Simulation summary

According to DD-PBE0 on HSE06 geometries, Tc substituting for Hf in m-HfO2 (charge -2, spin 1/2, about C1 symmetry, nucleus: Hf with 7 O at 2.03 to 2.27 Å, 3.13 Å from the atom with the most spin) (remark: hardly checked against measurements for such a metal; the isotropic part lacks core polarization) has an isotropic ¹⁷⁷Hf hyperfine coupling a of 11.0 MHz and an axial ¹⁷⁷Hf hyperfine coupling b (A∥ = a + 2b) of -0.18 MHz.